DFT results

Calculations on NbHgO$_{3}$ in C2/m with HSE06 yield a formation energy of -2.02 eV per atom.

With r²SCAN+rVV10, we obtain for CeRb$_{2}$Cl$_{6}$ in Fm-3m a formation energy of -2.36 eV per atom.

Calculations on Ca$_{2}$LiSi$_{3}$ in Fmmm with r²SCAN yield a formation energy of -0.49 eV per atom.

With GGA-PBEsol, we obtain for Cu$_{2}$Ra$_{5}$As$_{2}$F$_{6}$ in R-3m a formation energy of -2.50 eV per atom.

Calculations on RbSbBr$_{4}$ in Pnna with r²SCAN+rVV10 yield a formation energy of -1.12 eV per atom.

Calculations on defect chalcopyrite magnesium gallium selenide with r²SCAN+rVV10 yield a formation energy of -0.93 eV per atom.

Calculations on RbYTe$_{2}$O$_{6}$ in Pnma with r²SCAN yield a formation energy of -2.04 eV per atom.

With GGA-PBEsol, we obtain for IrRhTiMg in F-43m a formation energy of -0.74 eV per atom.

Calculations on InRuLu$_{2}$ in P4/mmm with r²SCAN yield a formation energy of -0.60 eV per atom.

With r²SCAN, we obtain for Th2N2Te in P-3m1 a formation energy of -2.00 eV per atom.

Calculations on Ti$_{2}$NaS$_{4}$ in P2/m with r²SCAN+rVV10 yield a formation energy of -1.60 eV per atom.

With r²SCAN, we obtain for Sr3Ni6Zn2Ge in P-3m1 a formation energy of -0.25 eV per atom.